Relaxed structures from a DFT study of atomic H adsorbed on Ru/Si-terminated CsCl-type RuSi(110) precovered with 9.3 SiCl per nm²

They can include metastable forms and reference structures, such as a clean host or a free molecule. Learned potentials proposed many of the starting structures, and made any amorphous part.

A slab (Cl9HRu32Si41), relaxed in rev-vdW-DF2 with the first 32 atoms held:
83
Lattice="10.1525 0 0 -3.3842 9.5719 0 0 0 25" pbc="T T F"
Ru 0.846 1.196 6
Si 3.384 1.196 6
Ru 5.922 1.196 6
Si 8.46 1.196 6
Si 0 3.59 6
Ru 2.538 3.59 6
Si 5.076 3.59 6
Ru 7.614 3.59 6
Ru -0.846 5.982 6
Si 1.692 5.982 6
Ru 4.23 5.982 6
Si 6.768 5.982 6
Si -1.692 8.375 6
Ru 0.846 8.375 6
Si 3.384 8.375 6
Ru 5.922 8.375 6
Si 0 0 8.072
Ru 2.538 0 8.072
Si 5.076 0 8.072
Ru 7.614 0 8.072
Ru -0.846 2.393 8.072
Si 1.692 2.393 8.072
Ru 4.23 2.393 8.072
Si 6.768 2.393 8.072
Si -1.692 4.786 8.072
Ru 0.846 4.786 8.072
Si 3.384 4.786 8.072
Ru 5.922 4.786 8.072
Ru -2.538 7.179 8.072
Si 0 7.179 8.072
Ru 2.538 7.179 8.072
Si 5.076 7.179 8.072
Si 3.404 1.22 10.107
Ru 2.572 3.555 10.13
Si 5.093 3.581 10.123
Si 1.663 5.972 10.136
Ru 4.214 5.997 10.148
Si 6.758 6.008 10.122
Ru 0.858 8.348 10.126
Si -1.661 8.403 10.119
Si 3.374 8.357 10.097
Ru 0.839 1.217 10.191
Ru 5.985 1.223 10.179
Si 8.479 1.222 10.191
Si -0.006 3.583 10.178
Ru 7.609 3.616 10.249
Ru -0.868 5.972 10.216
Ru 5.892 8.382 10.212
Si 3.39 4.751 12.015
Si 1.722 9.57 11.989
Si -3.345 9.543 12.118
Ru 2.705 0.091 12.23
Ru 0.989 4.7 12.246
Si 8.321 4.91 12.191
Si -0.012 7.152 12.243
Si 4.931 7.159 12.187
Si 1.812 2.365 12.263
Si 6.826 2.438 12.263
Ru 4.371 2.457 12.377
Ru 5.866 4.971 12.382
Ru 2.41 7.174 12.374
Ru -2.442 7.346 12.365
Ru 4.155 9.446 12.449
Ru -0.742 2.168 12.558
H 4.979 8.624 13.611
Si -0.568 4.121 13.909
Si 4.096 0.823 14.162
Si 4.392 4.13 14.212
Si 2.343 5.467 14.161
Si 6.836 6.122 14.189
Si 2.429 8.673 14.25
Si -1.796 8.844 14.2
Si 8.043 1.099 14.379
Si 0.087 1.032 14.795
Cl 8.408 4.891 15.546
Cl 6.894 2.043 15.793
Cl 5.998 7.127 15.808
Cl -0.867 7.945 15.854
Cl 3.538 1.328 16.096
Cl 1.583 5.495 16.113
Cl 3.06 8.377 16.217
Cl 4.814 4.212 16.263
Cl 0.457 2.206 16.484

A slab (Cl9HRu32Si41), relaxed in rev-vdW-DF2 with the first 32 atoms held:
83
Lattice="10.1525 0 0 -3.3842 9.5719 0 0 0 25" pbc="T T F"
Ru 0.846 1.196 6
Si 3.384 1.196 6
Ru 5.922 1.196 6
Si 8.46 1.196 6
Si 0 3.59 6
Ru 2.538 3.59 6
Si 5.076 3.59 6
Ru 7.614 3.59 6
Ru -0.846 5.982 6
Si 1.692 5.982 6
Ru 4.23 5.982 6
Si 6.768 5.982 6
Si -1.692 8.375 6
Ru 0.846 8.375 6
Si 3.384 8.375 6
Ru 5.922 8.375 6
Si 0 0 8.072
Ru 2.538 0 8.072
Si 5.076 0 8.072
Ru 7.614 0 8.072
Ru -0.846 2.393 8.072
Si 1.692 2.393 8.072
Ru 4.23 2.393 8.072
Si 6.768 2.393 8.072
Si -1.692 4.786 8.072
Ru 0.846 4.786 8.072
Si 3.384 4.786 8.072
Ru 5.922 4.786 8.072
Ru -2.538 7.179 8.072
Si 0 7.179 8.072
Ru 2.538 7.179 8.072
Si 5.076 7.179 8.072
Si 3.345 1.179 10.087
Ru 5.97 1.225 10.077
Ru 2.512 3.603 10.123
Si 1.695 5.985 10.145
Ru 0.846 8.333 10.084
Si 3.379 8.373 10.101
Ru 0.835 1.214 10.173
Si 8.466 1.256 10.172
Si 5.081 3.615 10.157
Ru 7.63 3.622 10.245
Ru -0.814 5.937 10.15
Ru 4.206 5.989 10.181
Si 6.722 6.017 10.172
Si -1.729 8.294 10.217
Ru 5.897 8.382 10.206
Si -0.002 3.591 10.306
Si 5.056 0.016 11.916
Si -0.039 0.134 12.126
Ru 4.177 2.234 12.095
Si 6.675 2.474 12.188
Si 3.401 4.514 12.222
Si 8.122 5.429 12.228
Si -0.079 7.167 12.206
Si 4.847 7.206 12.233
Ru -0.807 9.449 12.231
Ru 7.559 0.205 12.309
Si 1.78 2.372 12.292
Ru 1.072 4.927 12.322
Ru 2.501 7.41 12.342
Ru 5.752 4.77 12.407
Ru -0.59 2.389 12.553
Ru 7.082 7.542 12.849
H 6.355 4.206 13.836
Si -0.744 4.403 13.808
Si 4.062 0.873 14.076
Si 2.368 5.814 14.209
Si 2.587 8.919 14.204
Si -1.857 9.019 14.342
Si 8.085 1.194 14.354
Si 4.665 5.314 14.638
Si 0.135 1.312 14.856
Si 6.199 7.049 14.884
Cl -1.549 4.965 15.629
Cl 6.866 2.223 15.67
Cl 3.443 1.759 15.835
Cl -0.708 8.196 15.89
Cl 1.575 5.716 16.127
Cl 3.223 8.511 16.157
Cl 4.872 4.462 16.537
Cl 0.364 2.338 16.641
Cl 6.379 7.686 16.852

A slab (Cl9HRu32Si41), relaxed in rev-vdW-DF2 with the first 32 atoms held:
83
Lattice="10.1525 0 0 -3.3842 9.5719 0 0 0 25" pbc="T T F"
Ru 0.846 1.196 6
Si 3.384 1.196 6
Ru 5.922 1.196 6
Si 8.46 1.196 6
Si 0 3.59 6
Ru 2.538 3.59 6
Si 5.076 3.59 6
Ru 7.614 3.59 6
Ru -0.846 5.982 6
Si 1.692 5.982 6
Ru 4.23 5.982 6
Si 6.768 5.982 6
Si -1.692 8.375 6
Ru 0.846 8.375 6
Si 3.384 8.375 6
Ru 5.922 8.375 6
Si 0 0 8.072
Ru 2.538 0 8.072
Si 5.076 0 8.072
Ru 7.614 0 8.072
Ru -0.846 2.393 8.072
Si 1.692 2.393 8.072
Ru 4.23 2.393 8.072
Si 6.768 2.393 8.072
Si -1.692 4.786 8.072
Ru 0.846 4.786 8.072
Si 3.384 4.786 8.072
Ru 5.922 4.786 8.072
Ru -2.538 7.179 8.072
Si 0 7.179 8.072
Ru 2.538 7.179 8.072
Si 5.076 7.179 8.072
Ru 0.881 1.247 10.146
Si 8.467 1.206 10.128
Si 0.015 3.585 10.124
Ru 7.638 3.551 10.127
Ru -0.852 5.999 10.14
Si 1.685 6.015 10.131
Si -1.699 8.352 10.095
Ru 5.947 8.378 10.066
Si 3.388 1.215 10.174
Ru 5.924 1.192 10.199
Ru 2.542 3.612 10.247
Si 5.071 3.581 10.198
Ru 4.205 5.97 10.175
Si 6.709 6.007 10.162
Ru 0.833 8.375 10.166
Si 3.455 8.387 10.16
Si 8.467 4.753 11.996
Si 6.774 9.524 11.952
Si 1.578 9.508 12.138
Si 1.727 2.437 12.249
Ru 6.062 4.72 12.25
Si 3.255 4.961 12.162
Si -0.112 7.219 12.227
Ru 7.817 0.038 12.273
Si 6.878 2.338 12.253
Ru 7.54 7.165 12.324
Ru -0.952 9.52 12.294
Ru -0.726 2.469 12.371
Ru 0.792 4.963 12.356
Ru 2.609 7.362 12.351
Ru 4.321 2.205 12.474
Si 5.087 7.127 12.882
Si 4.476 4.12 13.881
Si 7.447 5.475 14.146
Si 9.245 0.799 14.157
Si -0.68 4.122 14.206
Si 1.71 6.134 14.167
Si -2.504 8.712 14.187
Si 3.173 8.908 14.211
Si 2.947 0.931 14.362
H 5.072 7.036 14.375
Si 5.146 1.151 14.666
Cl 3.367 4.975 15.522
Cl 1.879 2.077 15.707
Cl 0.699 7.072 15.707
Cl 8.75 1.2 16.123
Cl 6.679 5.593 16.084
Cl 3.677 8.175 16.116
Cl -2.038 8.437 16.212
Cl 5.64 2.333 16.313
Cl -0.289 4.123 16.259

A slab (Cl9HRu32Si41), relaxed in rev-vdW-DF2 with the first 32 atoms held:
83
Lattice="10.1525 0 0 -3.3842 9.5719 0 0 0 25" pbc="T T F"
Ru 0.846 1.196 6
Si 3.384 1.196 6
Ru 5.922 1.196 6
Si 8.46 1.196 6
Si 0 3.59 6
Ru 2.538 3.59 6
Si 5.076 3.59 6
Ru 7.614 3.59 6
Ru -0.846 5.982 6
Si 1.692 5.982 6
Ru 4.23 5.982 6
Si 6.768 5.982 6
Si -1.692 8.375 6
Ru 0.846 8.375 6
Si 3.384 8.375 6
Ru 5.922 8.375 6
Si 0 0 8.072
Ru 2.538 0 8.072
Si 5.076 0 8.072
Ru 7.614 0 8.072
Ru -0.846 2.393 8.072
Si 1.692 2.393 8.072
Ru 4.23 2.393 8.072
Si 6.768 2.393 8.072
Si -1.692 4.786 8.072
Ru 0.846 4.786 8.072
Si 3.384 4.786 8.072
Ru 5.922 4.786 8.072
Ru -2.538 7.179 8.072
Si 0 7.179 8.072
Ru 2.538 7.179 8.072
Si 5.076 7.179 8.072
Si 3.371 1.206 10.067
Ru 5.989 1.221 10.052
Ru 2.513 3.595 10.097
Si 5.102 3.617 10.123
Ru 0.847 8.333 10.071
Si 3.385 8.353 10.119
Ru 0.833 1.19 10.16
Si 8.486 1.24 10.179
Ru 7.668 3.607 10.211
Si 1.691 5.984 10.168
Ru 4.202 5.991 10.21
Si 6.726 5.984 10.209
Ru 5.888 8.345 10.228
Si -1.683 8.367 10.159
Si 0.015 3.579 10.277
Ru -0.868 5.98 10.255
Si 5.083 0.014 11.901
Ru 4.24 2.279 12.056
Si 6.767 9.554 12.114
Si 6.704 2.424 12.173
Si 3.476 4.541 12.171
Ru -0.728 9.556 12.17
Ru 7.541 0.16 12.257
Si 1.834 2.342 12.273
Ru 5.886 4.707 12.283
Ru 1.119 4.821 12.341
Si 8.295 4.931 12.274
Si -0.019 7.138 12.288
Ru 2.442 7.369 12.343
Si 4.932 7.324 12.389
Ru -2.476 7.316 12.455
Ru -0.527 2.268 12.613
H 6.185 4.162 13.849
Si 4.116 0.935 14.044
Si -0.506 4.213 13.972
Si 2.487 5.75 14.184
Si -1.68 8.868 14.231
Si 2.561 8.89 14.199
Si 8.137 1.06 14.331
Si 6.246 7.025 14.379
Si 4.832 5.255 14.564
Si 0.178 1.063 14.846
Cl 6.94 2.139 15.637
Cl -1.359 4.809 15.739
Cl 3.47 1.766 15.821
Cl -0.53 8.065 15.786
Cl 1.778 5.524 16.126
Cl 3.148 8.465 16.155
Cl 6.394 7.812 16.348
Cl 5.053 4.508 16.498
Cl 0.406 1.976 16.696

A slab (Cl9Ru32Si41), relaxed in rev-vdW-DF2 with the first 32 atoms held:
82
Lattice="10.1525 0 0 -3.3842 9.5719 0 0 0 25" pbc="T T F"
Ru 0.846 1.196 6
Si 3.384 1.196 6
Ru 5.922 1.196 6
Si 8.46 1.196 6
Si 0 3.59 6
Ru 2.538 3.59 6
Si 5.076 3.59 6
Ru 7.614 3.59 6
Ru -0.846 5.982 6
Si 1.692 5.982 6
Ru 4.23 5.982 6
Si 6.768 5.982 6
Si -1.692 8.375 6
Ru 0.846 8.375 6
Si 3.384 8.375 6
Ru 5.922 8.375 6
Si 0 0 8.072
Ru 2.538 0 8.072
Si 5.076 0 8.072
Ru 7.614 0 8.072
Ru -0.846 2.393 8.072
Si 1.692 2.393 8.072
Ru 4.23 2.393 8.072
Si 6.768 2.393 8.072
Si -1.692 4.786 8.072
Ru 0.846 4.786 8.072
Si 3.384 4.786 8.072
Ru 5.922 4.786 8.072
Ru -2.538 7.179 8.072
Si 0 7.179 8.072
Ru 2.538 7.179 8.072
Si 5.076 7.179 8.072
Si 3.353 1.183 10.092
Ru 5.972 1.232 10.08
Ru 2.515 3.602 10.121
Ru 0.843 8.335 10.086
Si 3.382 8.374 10.101
Ru 0.841 1.211 10.172
Si 8.466 1.262 10.182
Si 5.086 3.615 10.152
Ru 7.647 3.616 10.219
Ru -0.813 5.937 10.152
Si 1.695 5.984 10.15
Ru 4.185 6.011 10.153
Si 6.726 6.018 10.197
Si -1.725 8.296 10.215
Ru 5.902 8.383 10.197
Si 0 3.585 10.297
Si 5.069 0.014 11.917
Si 10.11 0.111 12.124
Ru 4.188 2.235 12.099
Si 6.715 2.512 12.236
Si 3.403 4.507 12.24
Si 8.135 5.365 12.233
Si -0.096 7.157 12.209
Si 4.851 7.188 12.238
Ru -0.801 9.457 12.233
Ru 7.558 0.184 12.299
Si 1.789 2.36 12.285
Ru 5.754 4.782 12.264
Ru 1.063 4.907 12.328
Ru 2.492 7.393 12.343
Ru -0.582 2.363 12.556
Ru 7.115 7.513 12.817
Si -0.727 4.36 13.831
Si 4.059 0.851 14.073
Si 2.396 5.799 14.205
Si 2.592 8.903 14.202
Si 8.08 1.169 14.349
Si -1.862 8.985 14.334
Si 4.691 5.187 14.579
Si 6.234 6.91 14.821
Si 0.128 1.274 14.858
Cl 6.855 2.224 15.636
Cl -1.533 4.94 15.643
Cl 3.438 1.729 15.834
Cl -0.698 8.167 15.874
Cl 1.608 5.704 16.121
Cl 3.257 8.506 16.147
Cl 4.844 4.427 16.53
Cl 0.361 2.297 16.645
Cl 6.402 7.546 16.793
